## thermal ALD of CuAl2 on Al-terminated θ-CuAl2(001) from Cu(dmap)2, then AlH(CH3)2, doses: 10 Pa for 2 s then 100 Pa for 10 s, with 5 s purges, dmap: 1-dimethylamino-2-propoxide
a mean-field microkinetic model on rev-vdW-DF2 (worse than guessing on published processes) results
remark: this model missed its lab check; the precursor already loosens a ligand as it lands; the model has no sink for the precursor's carbon, so any that stays limits growth; saturation is unsure, as dense layers rebuild the surface; the cycles deposit an excess of the co-reactant's metal, off the film's composition, with solid C favoured; the co-reactant alone keeps depositing its own metal
net Al GPC at 200 °C: 1800 atoms/nm²

## thermal ALD of Ni2Al3 on Al-terminated Ni2Al3(10-11) from Ni(iPr-amd)2, then Al(CH3)2Cl, then H2, doses: 10 Pa for 2 s then 100 Pa for 10 s then 100 Pa for 10 s, with 5 s purges, iPr-amd: N,N'-diisopropylacetamidinate
a mean-field microkinetic model on optB88-vdW//rev-vdW-DF2 (worse than guessing on published processes) results
remark: this model missed its lab check; the precursor already loosens a ligand as it lands; the model has no sink for the precursor's carbon, so any that stays limits growth; saturation is unsure, as dense layers rebuild the surface; no growth of Ni2Al3, with solid AlN favoured; that may be false, as this functional puts deposition too far uphill
net Al GPC at 100 °C: 0.00 atoms/nm²
net Ni GPC at 100 °C: 0.00 atoms/nm²

## thermal ALD of NiAl on Al/Ni-terminated NiAl(110) from Ni(dmap)2, then Al(CH3CH(CH2)CH3)3, doses: 10 Pa for 2 s then 100 Pa for 10 s, with 5 s purges, dmap: 1-dimethylamino-2-propoxide
a mean-field microkinetic model on rev-vdW-DF2 (worse than guessing on published processes) results
remark: this model missed its lab check; growth from the precursor alone may be false; the model has no sink for the precursor's carbon, so any that stays limits growth; no growth of NiAl, with solid C favoured; that may be false, as this functional puts deposition too far uphill; the co-reactant alone keeps depositing its own metal
net Al GPC at 300 °C: 0.091 atoms/nm²
net Ni GPC at 300 °C: 0.00 atoms/nm²

## RuAl thermal ALD with alternating Ru(CO)5 and Al(C2H5)3 pulses, Ru(CO)5 first, on RuAl(110) with mixed Al–Ru termination, doses: 10 Pa for 2 s then 100 Pa for 10 s, with 5 s purges
a mean-field microkinetic model on RPBE//rev-vdW-DF2 (worse than guessing on published processes) results
remark: this model missed its lab check; growth from the precursor alone may be false; the model has no sink for the precursor's carbon, so any that stays limits growth; unlimited, CVD-like growth from an endless supply of gas, off the film's composition, with solid C favoured
net Al GPC at 400 °C: 88 atoms/nm²
net Ru GPC at 400 °C: 7600 atoms/nm²

## thermal ALD ZrAl3 on an Al-terminated ZrAl3-type (D0_23, tI16) ZrAl3 (110) substrate, with a ZrCl4 dose followed by an Al(CH3)3 dose, doses: 10 Pa for 2 s then 100 Pa for 10 s, with 5 s purges
a mean-field microkinetic model on optB88-vdW//rev-vdW-DF2 (worse than guessing on published processes) results
remark: this model missed its lab check; saturation is unsure, as dense layers rebuild the surface; the cycles deposit an excess of the co-reactant's metal, with solid C favoured; the co-reactant alone keeps depositing its own metal
net Al GPC at 400 °C: 3.1 atoms/nm²
net Zr GPC at 400 °C: 0.00 atoms/nm²

## three-step thermal ALD of IrAl with IrCl(CO)3, AlI3 and H2 pulses, in that order, on IrAl(110) with mixed Al–Ir termination, doses: 10 Pa for 2 s then 100 Pa for 10 s then 100 Pa for 10 s, with 5 s purges
a mean-field microkinetic model on RPBE//rev-vdW-DF2 (worse than guessing on published processes) results
remark: this model missed its lab check; growth from the precursor alone may be false; the model has no sink for the precursor's carbon, so any that stays limits growth; saturation is unsure, as dense layers rebuild the surface; self-limited growth
net Al GPC at 200 °C: 15 atoms/nm²
net Ir GPC at 200 °C: 15 atoms/nm²